Computed values

Within HSE06 hybrid DFT, a substitutional S impurity at the Br site (S_Br) in cesium scandium cadmium bromide CsScCdBr₆ [P312] (1 in 18) is found to have a theoretical widest gap in the density of states around EF of 2.041 eV, a theoretical highest occupied to lowest unoccupied eigenvalue gap of 1.832 eV, a total spin moment ms of the cell of 1 Bohr magnetons and a highest spin magnetic moment among all atomic sites of 0.706 Bohr magnetons.